{"formula": "PdAg2", "sg": "Pnma", "case": "(001) surface, 4.5 Å film", "xc": "HISS", "remark": "doubtful: it includes the strain energy of another functional's geometry", "specific surface energy [J/m2]": 1.00}
{"formula": "KLi2As", "sg": "R-3m", "case": "(11-20) surface, 11.0 Å film", "xc": "HSE06", "specific surface energy [J/m2]": 0.67}